First-principles data

Q: What does r2SCAN give for Ti2Nb8Mo (C2/m)?
A: The bulk modulus B0 is 168 GPa.

Task: estimate the r2SCAN result for Li2SrAl2Ge2 (R-3m).
Answer: bulk modulus B0 53 GPa

Task: estimate the r2SCAN result for Y2SO6 (P2_12_12_1).
Answer: bulk modulus B0 156 GPa

Task: estimate the r2SCAN result for CaCoSiN (P4/nmm).
Answer: bulk modulus B0 129 GPa

Task: estimate the r2SCAN result for MgIrF6 (R-3).
Answer: bulk modulus B0 32 GPa

Q: What does r2SCAN+rVV10 give for ZnGa4Sb4Te (R3m)?
A: The bulk modulus B0 is 55 GPa.

Task: estimate the r2SCAN result for Li2TiGeO5 (P4/nmm).
Answer: bulk modulus B0 103 GPa

Task: estimate the r2SCAN+rVV10 result for AlAsO3 (Pnma).
Answer: bulk modulus B0 176 GPa

Experimentally, Ga2O3 (β, C2/m) has a bulk modulus of 185 GPa (298 K, Voigt average of measured single-crystal stiffnesses).
Task: estimate the r2SCAN result for κ-Ga2O3 (Pna21).
Answer: bulk modulus B0 201 GPa

Task: estimate the r2SCAN+U result for BiNiO(AsO4) (P-1).
Answer: bulk modulus B0 76 GPa

Task: estimate the r2SCAN+rVV10 result for half-Heusler VRuSb (F-43m).
Answer: bulk modulus B0 181 GPa

Task: estimate the r2SCAN+U result for CaFe3Ti4O12 (Im-3).
Answer: bulk modulus B0 217 GPa